Simulation summary

Crystal & Space group & System & Functional & Lowest q = 0 optical phonon frequency ν$_{opt}$ (minus sign if imaginary) [cm⁻¹] \\
\hline
wurtzite GaAs & P63mc & - & HISS & 66.24 \\
InZn$_2$Ca & P4/mmm & on the lattice of CaAu2In & HSE & 41.04 \\
InWO$_4$ & Cmmm & - & vdW-DF-cx & 71.39 \\
Cd$_2$C$_3$ & C2/m & on the lattice of Mg2C3 & HSE & 102.4 \\